Y2Ge [P-62m] / DFT-r2SCAN / maximum magnetic moment on an individual atom: 0.49 Bohr magnetons / saturation magnetization: 0.30 T / absolute value of the spin polarization at EF: 80 % / magnetic energy difference ΔE = E_other − EFM (lowest-energy other order): 36 meV per magnetic atom
Th2MgGe2 [P4/mbm] / DFT-r2SCAN / lowest antisite pair formation energy: 1.21 eV
HfSiO4 [I41/amd] / a fit to the RPA's screening (on r²SCAN's bands) / screening parameter: 1.49 Å⁻¹
Co2AlGe2 [P3m1, trigonal] / DFT-r2SCAN / formation energy per atom: -0.21 eV/atom
double perovskite La2MgIrO6 / DFT-PBEsol / net magnetic moment μ: 0.10 μB per atom
VCoAs [Pnma] / DFT-r2SCAN / atomic volume: 12.9 Å³ per atom
SrZn2As2 [P-3m1, trigonal], neutral Zn monovacancy, in the zinc-rich limit / r²SCAN+rVV10 / energy of formation: 1.71 eV
La3Pt4In4 (011) [Immm, orthorhombic] / the study of a molecule's splitting in DFT (r²SCAN, on a path from the gas that only a learned potential relaxed) (remark: on (011)) / dissociative adsorption barrier of gas-phase H2S (r2SCAN): 0.00 eV
Ag5Cd3 [C2/m], (001) surface / r²SCAN+rVV10 / workfunction: 4.20 eV
CsCl-type CaPd (110) / DFT-r2SCAN / workfunction: 3.11 eV
Ti5Al11 (114) [P4mm, tetragonal] / RPBE / nitrogen adsorption energy calculated with the RPBE functional: -1.78 eV
Hf3ZrO8 [I-42m, tetragonal] / r²SCAN+rVV10 / Wulff shape elongation: 1 / equilibrium morphology flatness: 1.2 / largest {hkl} Wulff area fraction: 48 % / ⟨γ⟩_Wulff: 1.62 J m-2 / formation energy of a 5 nm nanoparticle: -3.666 eV/atom / sphericity (Wulff construction): 0.92
Rb2AuCd [R3m] / r²SCAN+rVV10 / density: 4.34 g/cm^3 / E_compound − E_competing phases: 14 meV atom⁻¹ / energy of cohesion: 1.86 eV/atom / total density of states (TDOS) at EF: 0.54 per eV per atom
La2Ir7 [R-3m, rhombohedral] / DFT-r2SCAN / net magnetic moment μ: 0.00 μB per atom
ScMnPt2 [P4/mmm], (211) surface / DFT-r2SCAN / γ_surf: 1.72 J m-2
spinel Dy2MgSe4 / DFT-HSE06 (remark: 4f levels left out) / theoretical Eg^dir: 2.11 eV / theoretical energy gap including spin-orbit interaction: 1.96 eV
Hf4RuCu (110) [P4/mmm, tetragonal] / DFT-r2SCAN / γ_surf: 2.01 J m-2
Ba3Nb16O23 [Cmmm, orthorhombic] / DFT-r2SCAN / Wulff shape elongation: 1.21 / equilibrium morphology flatness: 1.49 / largest {hkl} Wulff area fraction: 40 % / ⟨γ⟩_Wulff: 1.182 J m-2 / formation energy of a 5 nm nanoparticle: -2.492 eV/atom / sphericity (Wulff construction): 0.84
GaAl2Sb3 [Cc] / DD-r²SCANH with spin-orbit coupling / excess of the smallest direct bandgap over the fundamental bandgap at the DD-r2SCANH level: 0.02 eV
Cu3NbSe2S2 [Cmm2], (001) surface / DFT-r2SCAN / γ_surf: 0.48 J m-2
YCoAl2 [Cmcm] / DFT-r2SCAN / formation energy per atom: -0.49 eV/atom
orthorhombic CrVO4 (010), on: cation / r²SCAN+U / adsorption energy E_ads of NH3 on a surface metal or metalloid cation: -1.52 eV
KAg2Te2 (102) [P21/m, monoclinic] / r²SCAN+rVV10 / γ_surf: 0.39 J m-2
VCuAl2 [P4/mmm], (110) surface / r²SCAN+rVV10 / γ_surf: 2.24 J m-2
Ti6AuGa [Pm-3, cubic] / DFT-r2SCAN (remark: the magnetic order is undecided) / net magnetic moment μ: 0.00 μB per atom
Sr11Cd6Sb12 [C2/m, monoclinic] / DFT-r2SCAN / net magnetic moment μ: 0.00 μB per atom
BiScSe3 [P21/m, monoclinic], neutral Bi monovacancy / DFT-r2SCAN / vacancy-induced change in total magnetic moment: 0.00 Bohr magnetons
HgS2O7 [P21/c, monoclinic] / DFT-r2SCAN / formation energy per atom: -1.15 eV/atom
β-BiF3, nonmagnetic calculation / DFT-r2SCAN / density: 7.95 g/cm^3 / energy of cohesion: 3.84 eV/atom; vs lab value: BiF3 (cubic, Fm-3m): density = 8.3 g/cm³ (298 K); BiF3 (phase not stated): cohesive energy = 3.47 eV per atom (heats of formation)
CuMnVO4 [Cmcm] / r²SCAN+U / bulk modulus K: 121 GPa
Nd3S2I5 [Pnma] / r²SCAN+rVV10 (remark: 4f moments left out) / net magnetic moment μ: 0.00 μB per atom
BiScS2 [C2/c, monoclinic], neutral S monovacancy, in the sulfur-rich limit / r²SCAN+rVV10 / energy of formation: 2.65 eV